crystal	symmetry	functional	remark	near-Fermi-level density of states (DOS, window half-width ≈ 0.4 eV) [states/eV per atom]
iron monoantimonide	P6$_{3}$/mmc, No. 194	DFT (PBE)	doubtful: the average over energy may be far from the value at the Fermi level itself, and can even change the other way	1.358